Computed values

Q: What does r2SCAN give for cubic C (carbon) in Fd-3m, No. 227 (under [110] uniaxial tensile stress) (remark: past the first instability in r2SCAN)?
A: The length of the most stretched C–C bond at 20% tensile strain is 1.757 Å, the length of the most stretched C–C bond at 22.5% tensile strain is 1.787 Å, the length of the most stretched C–C bond at 25% tensile strain is 1.818 Å, the length of the most stretched C–C bond at 27.5% tensile strain is 1.849 Å and the length of the most stretched C–C bond at 30% tensile strain is 1.881 Å.